[MACE-MPA-0 (machine-learned potential)] RuCoIr2Si8 [Cmmm]: formation energy = -0.43 eV per atom
[DFT-PBEsol] CaMgRb2F6 [Fm-3m] (remark: doubtful: it includes the strain energy of another functional's geometry): formation energy = -3.39 eV per atom
[DFT-PBE] V3SnO8 [Immm]: formation energy = -2.13 eV per atom
[DFT-PBE] galena (PbS): formation energy = -0.56 eV per atom; vs measured: formation enthalpy = -0.509 eV/atom (rocksalt, 300 K)